Computed values

Task: estimate the r2SCAN result for Cr2MnCo5 (No. 139).
Answer: enthalpy of formation 0.11 eV per atom

Task: estimate the r2SCAN result for NaTlP2O6 (C2/c).
Answer: enthalpy of formation -2.14 eV per atom

Task: estimate the r2SCAN result for ScIr2Al2 (No. 127).
Answer: enthalpy of formation -0.94 eV per atom

Q: What does r2SCAN+rVV10 give for In3AsSe3 (No. 8)?
A: The enthalpy of formation is -0.57 eV per atom.

Task: estimate the r2SCAN result for LiLaZn2Ge2 (P-3m1).
Answer: enthalpy of formation -0.60 eV per atom

Q: What does r2SCAN+rVV10 give for KCrP2Se3S4 (No. 5)?
A: The enthalpy of formation is -0.63 eV per atom.

Task: estimate the r2SCAN result for SrAuGa2Sn (No. 44).
Answer: enthalpy of formation -0.54 eV per atom

Task: estimate the r2SCAN+rVV10 result for Rb6MgBr8 (No. 225).
Answer: enthalpy of formation -1.91 eV per atom

Task: estimate the r2SCAN result for La2IrAgGa (P21/m).
Answer: enthalpy of formation -0.60 eV per atom

Q: What does r2SCAN give for ScNiSn (P-62m)?
A: The enthalpy of formation is -0.65 eV per atom.

Q: What does r2SCAN give for Ti2PtAs2 (No. 194)?
A: The enthalpy of formation is -0.72 eV per atom.

Q: What does r2SCAN give for La4Au2O (No. 64)?
A: The enthalpy of formation is -1.37 eV per atom.

Task: estimate the r2SCAN result for BaCuBS3 (No. 12).
Answer: enthalpy of formation -1.12 eV per atom

Task: estimate the r2SCAN result for Li2Sc2PaSe6 (C2/m).
Answer: enthalpy of formation -1.75 eV per atom

Task: estimate the r2SCAN+rVV10 result for TlNbCl6 (No. 15).
Answer: enthalpy of formation -1.53 eV per atom

Q: What does r2SCAN give for La6PtAu5 (No. 71)?
A: The enthalpy of formation is -0.89 eV per atom.

Q: What does r2SCAN+rVV10 give for C11H14BrNO3S (No. 2)?
A: The enthalpy of formation is -0.25 eV per atom.

Q: What does r2SCAN+rVV10 give for KHgICl2 (P21/m)?
A: The enthalpy of formation is -1.23 eV per atom.

Q: What does r2SCAN give for SrP6N12H4 (No. 42)?
A: The enthalpy of formation is -0.69 eV per atom.

Q: What does r2SCAN+U give for Ca2Fe3Sb(PO4)6 (R3)?
A: The enthalpy of formation is -2.44 eV per atom.

Task: estimate the r2SCAN result for SrPb2O2Se (No. 11).
Answer: enthalpy of formation -1.64 eV per atom

Q: What does r2SCAN give for CaPdGa2Al (Imm2)?
A: The enthalpy of formation is -0.64 eV per atom.

Q: What does r2SCAN give for GaPO3Se (No. 1)?
A: The enthalpy of formation is -1.76 eV per atom.

Q: What does r2SCAN give for NaCd2AlS4 (No. 121)?
A: The enthalpy of formation is -1.11 eV per atom.